3C-silicon carbide, C monovacancy adjacent to a C monovacancy (VC–VC), 3C polytype, charge +1, spin 1/2, about Cs symmetry, nucleus: Si with 4 C at 1.88 to 1.92 Å, 3.1 Å from the atom with the most spin, mean of 2 alike by DD-PBE0 on HSE06 geometries => Voronoi spin population of the atom 0.005 electrons